Simulation summary

Formula, Space group, System, Functional, Largest displacement magnitude among host-lattice atoms [angstrom]
SnGe11, Pm, "neutral missing Ge atom (v_{Ge}) (site 4 of 11), 24-atom cell", r2SCAN meta-GGA, 2.363
Al2B4N3P3, C222, "neutral missing N atom (v_{N}) (next to 2 B), 48-atom cell", r2SCAN meta-GGA, 0.389
Au5Ag7, Pmm2, "neutral Au interstitial (Au_{i}), 36-atom cell", r2SCAN meta-GGA, 2.156
spinel MgSc2Se4, Fd-3m, "neutral Mg interstitial (Mg_{i}), 28-atom cell", r2SCAN meta-GGA, 1.942
Ti6VMoC4, R3m, "neutral O in an interstitial position (O_{i}), 24-atom cell", r2SCAN meta-GGA, 0.045
Hg2SeTe, R3m, "neutral Se interstitial (Se_{i}), 32-atom cell", r2SCAN meta-GGA, 1.335
Fe2CoNi3, Cmmm, "neutral C interstitial, 36-atom cell", r2SCAN meta-GGA, 0.129
InAl3P4, Pm, "neutral H in an interstitial position (H_{i}), 32-atom cell", r2SCAN meta-GGA, 0.288
anhydrous phase B-type Mg14Ge5O24, -, "neutral missing O atom (v_{O}) (site 3 of 9), 86-atom cell", r2SCAN meta-GGA, 0.192
Cd8SSeTe6, R3m, "neutral Cd interstitial, 48-atom cell", r2SCAN meta-GGA, 0.222
MgZn6Te7, R3m, "neutral Te interstitial (Te_{i}), 42-atom cell", r2SCAN meta-GGA, 1.082
K2WCl4Br2, I4/m, "neutral Cu in an interstitial position (Cu_{i}), 36-atom cell", r2SCAN meta-GGA, 0.616
Cs2AsTe3, P2_1/c, "neutral Cs interstitial (Cs_{i}), 24-atom cell", r2SCAN meta-GGA, 1.166
InGaAsSb, Pmm2, "neutral As interstitial (As_{i}), 24-atom cell", r2SCAN meta-GGA, 1.416
CsTe2O6, Fd-3m, "neutral N in an interstitial position (N_{i}), 36-atom cell", r2SCAN meta-GGA, 1.609
Mg2Y3Sc, P4/mmm, "neutral Y on the Sc site (Y_{Sc}), 54-atom cell", r2SCAN meta-GGA, 0.194
CaLa2Bi9, P4/mmm, "neutral H interstitial, 24-atom cell", r2SCAN meta-GGA, 0.427
La3Pt2Zn4, C2/m, "neutral O in an interstitial position (O_{i}), 27-atom cell", r2SCAN meta-GGA, 0.341
Zn6SSe2Te3, P3m1, "neutral Zn interstitial (Zn_{i}), 36-atom cell", r2SCAN meta-GGA, 1.057
Sr11Ca, P4/mmm, "neutral Sr interstitial (Sr_{i}), 24-atom cell", r2SCAN meta-GGA, 2.162
Cs2MnCl6, Fm-3m, "neutral Mn interstitial (Mn_{i}), 36-atom cell", r2SCAN meta-GGA, 0.411
Ga3BN2P2, P3m1, "neutral Ga vacancy (site 2 of 3), 32-atom cell", r2SCAN meta-GGA, 0.430
Cs2TlTiCl6, R-3, "neutral Tl interstitial (Tl_{i}), 30-atom cell", r2SCAN meta-GGA, 1.462
RbKAgP, P2_1/m, "neutral Li in an interstitial position (Li_{i}), 32-atom cell", r2SCAN meta-GGA, 0.435